Simulation summary

[r2SCAN+rVV10] β-tellurium monoiodide in C2/m, T = 300 K: median mean free path of heat-carrying phonons = 6.9 nm, median velocity of the phonons responsible for heat conduction = 1.2 km s⁻¹, median heat-carrier lifetime = 6.9 ps